Computed values

DFT-PBEsol gives V₃AlC₂ (space group P6₃/mmc) (same cell size and shape as Mo₃AlC₂) a theoretical E_gap of 0.0 eV.
rev-vdW-DF2 predicts that TiMoN₂ (space group R3̄m) has a theoretical E_gap of 0.0 eV.
hybrid DFT (HSE06) predicts that a 2D form of TiSSe has a theoretical E_gap of 1.3 eV.
rev-vdW-DF2 predicts that WSeTe (space group P6̄m2) (biaxial ε_∥ = +0.5%, (0001) plane) has a theoretical E_gap of 0.6 eV.